r²SCAN+rVV10 run on polar orthorhombic (Pca21) ZrO2 with uncompensated vacancies on 1.56% of the O sites, clamped to the polar phase's (111) plane at 0% biaxial strain, in its own lowest orientation, Zr32O63 cell finished: Bader charge of Zr (average) = 2.65 e, Bader charge of O (average) = -1.35 e